Calculated properties

formula & space group & case & theory & remark & result \\
\hline
Ga2NiCo & P4/mmm, #123 & 4 + 4 superlattice & HSE & - & DOS near E_F (about ±0.4 eV) 0.294 states/eV per atom \\
PdCoGe2 & P2_1/c, #14 & 2 + 2 superlattice & GGA-PBEsol & - & DOS near E_F (about ±0.4 eV) 0.379 states/eV per atom \\
Zr6CdIn & F4132 & 2 + 2 superlattice & revTPSS & doubtful: the average over energy may be far from the value at the Fermi level itself, and can even change the other way & DOS near E_F (about ±0.4 eV) 1.009 states/eV per atom \\
NiCoPt2Pd2 & P4mm, #99 & 1 + 1 superlattice & r²SCAN & - & DOS near E_F (about ±0.4 eV) 0.909 states/eV per atom; spin polarisation of the electronic states near the Fermi level -62.13 %; largest local spin magnetic moment μ_spin 2.283 μ_B \\
InHfN2 & P4/mmm, #123 & 1 + 1 superlattice & TASK & - & DOS near E_F (about ±0.4 eV) 0.247 states/eV per atom \\
W3Mo3Nb2Ta4 & R-3m, #166 & 2 + 2 superlattice & GGA-PBEsol & - & DOS near E_F (about ±0.4 eV) 0.741 states/eV per atom \\
Zr2InGa & Cmmm & - & HSE & - & DOS near E_F (about ±0.4 eV) 0.503 states/eV per atom \\
NbSiC2 & Pmc2_1, #26 & - & WC & - & DOS near E_F (about ±0.4 eV) 0.375 states/eV per atom \\
1T-PdSe2 & P-3m1 & - & r2SCAN+D3(BJ) & - & DOS near E_F (about ±0.4 eV) 0.370 states/eV per atom; polycrystalline shear modulus in the Voigt-Reuss-Hill approximation 23.95 GPa; Hill-averaged Young's modulus 63.60 GPa; elastic stiffness c11 147.9 GPa; elastic stiffness c12 58.50 GPa; elastic stiffness c13 38.75 GPa \\
Co3NiCa2Sr2 & Pmm2, #25 & 1 + 1 superlattice & GGA-PBEsol & - & DOS near E_F (about ±0.4 eV) 1.042 states/eV per atom; spin polarisation of the electronic states near the Fermi level -41.73 %; largest local spin magnetic moment μ_spin 0.926 μ_B \\
ZrHfSc2N4 & P4/mmm, #123 & 1 + 1 superlattice & r2SCAN-L & - & DOS near E_F (about ±0.4 eV) 0.224 states/eV per atom \\
CoMoTiNb & P4mm, #99 & - & DFT-LDA & - & DOS near E_F (about ±0.4 eV) 0.926 states/eV per atom \\